First-principles data

At the DFT (r2SCAN) level, a (111)-oriented surface of SnGaNi (space group F-43m) (non-spin-polarized) shows a surface energy σ of 0.99 J/m2.
According to DFT (r2SCAN), a (01-18)-oriented surface of Al2Ni7Mg2Pr (space group R-3m) (non-spin-polarized) has a work function Φ of 3.91 eV.
At the DFT (r2SCAN) level, Ta2FeBa3O9 (space group P-3m1) shows a maximum local magnetic moment of 3.43 μ_B and a Js of 0.00 T.
At the DFT (r2SCAN) level, Dy4Sb3Se (space group Cmmm) shows a volume per atom of 28.1 Å³ per atom.
According to DFT (r2SCAN), BeCo2 (space group I4/mmm) has a magnetic moment of 0.92 Bohr magnetons per atom.
According to DFT (r2SCAN), a (310)-oriented surface of AlGa2N3 (space group Cmc21) has a surface energy σ of 2.04 J/m2.
According to a hydrogen-like model (on r2SCAN's band mass), the H interstitial in Sn3Sr9O2 (space group P-3m1) (remark: a hydrogen-like estimate) has a HSE06 donor ionization energy of 0.00 eV and an ionisation energy of the defect's deepest level with respect to the nearer band edge (HSE06) of 0.00 eV.
According to DFT (r2SCAN), a (010)-oriented surface of Pd5Hf (space group Cmmm) (remark: on (010), next to Pd) has an Ea(H2O* dissociation, r2SCAN) of 0.92 eV, an Ea(H2O(g) dissociative adsorption, r2SCAN) of 0.59 eV, an energy of dissociatively adsorbed H2O with adjacent fragments, using the r²SCAN functional of 0.17 eV and a r2SCAN transition-state energy for H2O dissociation of 0.588 eV.
According to DFT (r2SCAN), BeIr5Mg2B2 (space group P4/mbm) has a volume per atom of 12.2 Å³ per atom.
According to r2SCAN+rVV10, CdCl2-type nickelous chloride (space group R-3m) has a heat of formation of -1.13 eV atom⁻¹. In experiments on NiCl2 (R-3m), the formation enthalpy is -305.33 kJ/mol (298.15 K).
According to r2SCAN+rVV10, Mn15YSr8Sb16 (space group Cm) has a K0 of 46 GPa.
According to DFT (r2SCAN), Ga2Pt3Ba (space group P6/mmm) has a D_calc of 12.47 g/cm³, an energy above the lowest-energy combination of other phases of -37 meV per atom, a cohesive energy (E_coh) of 5.02 eV atom⁻¹ and a density of states at the Fermi energy of 0.27 per eV per atom.
At the r2SCAN+rVV10 with independent particles and HSE06's gap, at long wavelengths level, Rb2LiPO4 (space group Cmc21) (gap: HSE06, wavelength: 589, thickness: 500) shows a long-wavelength refractive index (IPA) of 1.58 and a zero-frequency birefringence at the independent-particle level of 0.007.
According to DFT (PBEsol), In2SbSe (space group P4/mmm) has a shear modulus of 29 GPa and an elastic modulus (E) of 76 GPa.
At the r2SCAN+U level, MoGaO3 (space group C2/c) shows a magnetic moment of 0.00 Bohr magnetons per atom.
At the r2SCAN+rVV10 level, BiPt2Er5 (space group I4/mcm) shows a shear modulus of 27 GPa and an elastic modulus (E) of 72 GPa.
At the r2SCAN+rVV10 level, the (100) surface of In7GaP8 (space group F-43m) shows a surface energy σ of 1.11 J/m2.
At the r2SCAN+rVV10 level, dilead trioxide (space group P21/c) shows a D_calc of 10.01 g/cm³, an energy above the lowest-energy combination of other phases of -5 meV per atom and a cohesive energy (E_coh) of 4.10 eV atom⁻¹. Experiment gives Pb2O3 (P21/c) a density of 9.95 g/cm³ (monoclinic).
At the the study of doping limits (r2SCAN, against HSE06's band edges) level, ScAuBa2O4 (space group P4/mmm) shows a depth of the n-type pinning level below the bottom of the conduction band of 0.171 eV and a p-type pinning level E_pin − E_VBM of 0.55 eV.
At the r2SCAN+rVV10 level, a (01-12)-oriented surface of K2SeO3 (space group P-3) shows a surface energy σ of 0.41 J/m2.
According to DFT (r2SCAN), a neutral Fe monovacancy in IrFe2Si (space group F-43m) has a change in total supercell magnetisation on introducing a vacancy of -1.69 μ_B.
At the DFT (r2SCAN) level, a (110)-oriented surface of ZrLiSb (space group P4/nmm) shows a surface energy σ of 0.88 J/m2.
At the DFT (r2SCAN) level, Ga2Mg3O6 (space group Pmc21) shows a volume per atom of 9.6 Å³ per atom.
At the DD-RSH-CAM with spin-orbit coupling level, Al2SbAs (space group I-42d) shows a calculated band-gap energy of 1.77 eV.
At the DFT (r2SCAN) level, zinc gallium sulfide (space group P-42m) shows a r2SCAN high-frequency relative permittivity of 5.55.
According to DFT (r2SCAN), CuTi2Si2 (space group P4/mbm) has a mean surface energy of the equilibrium morphology of 1.82 J/m2, a percentage of total facet area from the dominant form in the equilibrium morphology of 41.4 %, a Wulff shape flatness of 1, an equilibrium crystal shape (ECS) elongation of 1.11, a particle sphericity from the Wulff construction of 0.95 and a ΔEf (5 nm particle) of -0.378 eV atom⁻¹.
At the hybrid DFT (HSE06) level, Au3AsS4 (space group Pmn21) shows a volume per atom of 26.7 Å³ per atom.
At the r2SCAN+U level, AgKO (space group I4/mmm) shows a D_calc of 4.11 g/cm³. As measured, AgKO (tetragonal, I-4) has a density of 4.04 g/cm³ (X-ray density).
At the DFT (r2SCAN) level, a (01-15)-oriented surface of W4Nb (space group R-3m) shows a surface energy σ of 3.30 J/m2.
According to r2SCAN+rVV10, GaAgTeSe (space group I212121) has a D_calc of 5.86 g/cm³, an energy above the lowest-energy combination of other phases of 15 meV per atom and a cohesive energy (E_coh) of 3.25 eV atom⁻¹.
According to hybrid DFT (HSE06), In15ScSb16 (space group Cm) has a calculated band-gap energy of 0.69 eV.
According to an optimally tuned hybrid with spin-orbit coupling, Sn3RbAs3 (space group Pnma) has a calculated band-gap energy of 0.99 eV.